Simulation summary

Compound	Symmetry	Case	Theory	Mean electron effective mass [m_e]	expt.
WSiO5	C2/c	-	HSE06 with spin-orbit coupling where it matters, over all directions	1.24	-
Ga4Al2O9 (gallium aluminum oxide)	C2/m	carriers: electrons	HSE06 with spin-orbit coupling where it matters, over all directions	0.41	-
Zn2Be8Se7S3	P1	-	r²SCAN+rVV10, without spin-orbit coupling, over all directions	0.51	-
Cd2SiO4	Fd-3m	-	r²SCAN+rVV10	0.30	-
TlHo2(AsO4)3	C2/c	-	r²SCAN+rVV10	0.47	-
CaSnF6	P21/c	-	DFT-r2SCAN	0.80	-
ilmenite-type calcium stannate	-	-	HSE06 with spin-orbit coupling where it matters, over all directions	0.39	-
ordered In0.75Ga0.25N	I-42m	-	r²SCAN, without spin-orbit coupling, over all directions	0.06	-
LiGaS2 (lithium thiogallate)	P3m1	-	r²SCAN, without spin-orbit coupling, over all directions	0.23	-
InGeAsO6	P312	-	r²SCAN+rVV10	0.26	-
6H-silicon carbide	P6_3mc	-	DFT-r2SCAN	0.50	electron mass 0.69 m_e (6H)
LiGaSe2 (lithium gallium selenide)	P4_12_12	-	r²SCAN+rVV10, without spin-orbit coupling, over all directions	0.38	-
ordered In0.25Ga0.75BO3	R-3	-	r²SCAN+rVV10	0.54	-
rock-salt magnesium selenide	-	carriers: both	HSE06 with spin-orbit coupling where it matters, over all directions	0.29	-
Y2AuAlO5 (yttrium gold aluminum oxide)	P31m	-	r²SCAN, without spin-orbit coupling, over all directions	0.84	-
BaC2 (barium carbide)	P3_121	-	HSE06 with spin-orbit coupling where it matters, over all directions	0.60	-
La2(CN2)3	R-3c	-	DFT-r2SCAN	1.42	-
Sn3(SO4)2(SeO4)4	P-3	-	r²SCAN+rVV10	0.65	-
Cs3Tb2Te2BrCl4	Pmmn	-	r²SCAN+rVV10	0.82	-
InVI3 (indium vanadium iodide)	Cmcm	-	r²SCAN+rVV10	1.63	-
LiCa2Mg12Ni4AlO20	C2/m	-	r²SCAN+U+rVV10, without spin-orbit coupling, over all directions	2.93	-
ZnBe4S5 (zinc beryllium sulfide)	P2_1	-	r²SCAN, without spin-orbit coupling, over all directions	0.50	-
Cs2Ge2Se5	I-42m	-	r²SCAN+rVV10, without spin-orbit coupling, over all directions	0.92	-
LiZnBeAlS4	I-4	-	r²SCAN, without spin-orbit coupling, over all directions	0.42	-